{"compound": "La3 Na3 S3 Se1 Te2", "space_group": "Cm", "method": "HSE06", "formation energy [eV/atom]": -1.86}
{"compound": "Ca1 Sb1 Y1", "space_group": "P4/nmm", "method": "LAK", "remark": "doubtful: it includes the strain energy of another functional's geometry", "formation energy [eV/atom]": -0.83}
{"compound": "Be1 Te4 Zn3", "space_group": "P-4m2", "method": "LDA", "remark": "doubtful: it includes the strain energy of another functional's geometry", "formation energy [eV/atom]": -0.36}
{"compound": "thiogallate-type CdAl2Se4", "method": "HSE06", "formation energy [eV/atom]": -0.96}